{"compound": "monoclinic Sr3Au4Sb2", "space_group": "C2/m, No. 12", "method": "r2SCAN+rVV10", "Au 5d electron count per atom (filled states)": 9.8, "occupied Au 5d band centre relative to EF [eV]": -4.36, "Sb 5s electron count per atom (filled states)": 1.8, "occupied Sb 5s band centre relative to EF [eV]": -9.29, "Sb 5p electron count per atom (filled states)": 4.4, "occupied Sb 5p band centre relative to EF [eV]": -2.41}